Calculated properties

Calculations on Ge on Si's site next to Zn on Si's site in diamond cubic Si [Fd-3m] (net spin 1 μB at charge -1 and 0 μB at charge -2) with DFT-HSE06 (remark: such energies were too low in their lab check) yield a vertical emission energy for recombination of a conduction band electron with the defect in charge state -1 of 0.27 eV, an E_opt (vertical), electron photoionization to the conduction band from charge -2 of 0.60 eV, a classical (Franck-Condon) emission energy for radiative hole capture at charge -2 of 0.54 eV and a vertical photoionization energy for hole emission from charge state -1 of 0.87 eV. With DFT-r2SCAN, we obtain for a C substitutional on O neighboring an O vacancy in β-gallium(III) oxide [C2/m, no. 12] (on the O site with 4 Ga neighbours at a mean 2.01 Å and the O site with 3 Ga neighbours at a mean 1.87 Å, net spin 1 μB at charge +3 and 0 μB at charge +2) (remark: one charge is never the lowest (negative U); the pair isn't bound at some charges; such energies were too low in their lab check) a vertical emission energy for recombination of a conduction band electron with the defect in charge state +3 of 1.47 eV. Calculations on a Zr substitutional on Al in sapphire (aluminum oxide) (net spin 1 μB at charge 0 and 2 μB at charge -1) with HISS (remark: such values missed their lab check) yield a vertical emission energy for recombination of a conduction band electron with the defect in charge state 0 of 0.18 eV, an E_opt (vertical), electron photoionization to the conduction band from charge -1 of 2.55 eV, a classical (Franck-Condon) emission energy for radiative hole capture at charge -1 of 6.90 eV and a vertical photoionization energy for hole emission from charge state 0 of 9.27 eV. Calculations on substitutional W in cubic carbon (C) [Fd-3m, no. 227] (net spin 1 μB at charge -1 and 0 μB at charge -2, in a metastable form at charge -1) with DD-r2SCAN (remark: such values missed their lab check) yield a vertical emission energy for recombination of a conduction band electron with the defect in charge state -1 of 1.78 eV, an E_opt (vertical), electron photoionization to the conduction band from charge -2 of 2.53 eV, a classical (Franck-Condon) emission energy for radiative hole capture at charge -2 of 3.06 eV and a vertical photoionization energy for hole emission from charge state -1 of 3.81 eV. Calculations on a Te substitutional on O in bixbyite indium(III) oxide [Ia-3, no. 206] (net spin 1 μB at charge +1 and 0 μB at charge 0) with HISS (remark: one charge is never the lowest (negative U); the host also self-traps holes; such values missed their lab check) yield a classical (Franck-Condon) emission energy for radiative hole capture at charge 0 of 1.28 eV. Calculations on a C-on-Si antisite defect neighboring a Si vacancy in 4H-silicon carbide [P6₃mc, no. 186] (on the hexagonal site of Si and the hexagonal site of Si, net spin 1 μB at charge +1 and 0 μB at charge 0) with DFT-HSE06 (remark: the same atoms are lower as another defect; may be a broken-symmetry spin state; the spin is unsure; such energies were too low in their lab check) yield a vertical emission energy for recombination of a conduction band electron with the defect in charge state +1 of 1.75 eV and a vertical photoionization energy for hole emission from charge state +1 of 1.39 eV. Calculations on an Al substitutional on Hf neighboring an Al substitutional on Hf in monoclinic hafnia [P2₁/c, no. 14] (net spin 1 μB at charge +1 and 0 μB at charge 0) with DFT-r2SCAN (remark: the same atoms are lower as another defect; such energies were too low in their lab check) yield a vertical emission energy for recombination of a conduction band electron with the defect in charge state +1 of 3.20 eV. With DFT-HSE06, we obtain for a Ga substitutional on Zr in monoclinic zirconium dioxide [P2₁/c, no. 14] (net spin 1 μB at charge 0 and 0 μB at charge -1) (remark: the same atoms are lower as another defect; such energies were too low in their lab check) a vertical emission energy for recombination of a conduction band electron with the defect in charge state 0 of 3.05 eV. Calculations on an In substitutional on Ga neighboring a Ga vacancy in gallium nitride (GaN) (net spin 2 μB at charge +1 and 3 μB at charge 0) with DD-r2SCAN (remark: the same atoms are lower as another defect; may be a broken-symmetry spin state; the spin is unsure; such values missed their lab check) yield a vertical emission energy for recombination of a conduction band electron with the defect in charge state +1 of 2.28 eV, an E_opt (vertical), electron photoionization to the conduction band from charge 0 of 3.26 eV, a classical (Franck-Condon) emission energy for radiative hole capture at charge 0 of 0.43 eV and a vertical photoionization energy for hole emission from charge state +1 of 1.41 eV. Calculations on a Sn substitutional on Si neighboring a Si vacancy in alpha-quartz silica [P3₂21, no. 154] (net spin 0 μB at charge 0 and 1 μB at charge -1) with HISS (remark: a lower electronic state was found; the same atoms are lower as another defect; such values missed their lab check) yield a vertical emission energy for recombination of a conduction band electron with the defect in charge state 0 of 1.85 eV and a vertical photoionization energy for hole emission from charge state 0 of 7.13 eV. With DFT-HSE06, we obtain for a Rh substitutional on Hf in ordered Hf₀.₅Zr₀.₅O₂ [Pc, no. 7] (net spin 1 μB at charge -2 and 0 μB at charge -3, in a metastable form at charge -2) (remark: such energies were too low in their lab check) a vertical emission energy for recombination of a conduction band electron with the defect in charge state -2 of 0.82 eV and an E_opt (vertical), electron photoionization to the conduction band from charge -3 of 3.16 eV. With HISS, we obtain for a vanadium substitutional on Mg in magnesium oxide (MgO) (net spin 1 μB at charge +2 and 2 μB at charge +1) (remark: such values missed their lab check) a vertical emission energy for recombination of a conduction band electron with the defect in charge state +2 of 4.42 eV, an E_opt (vertical), electron photoionization to the conduction band from charge +1 of 7.17 eV, a classical (Franck-Condon) emission energy for radiative hole capture at charge +1 of 0.64 eV and a vertical photoionization energy for hole emission from charge state +2 of 3.39 eV.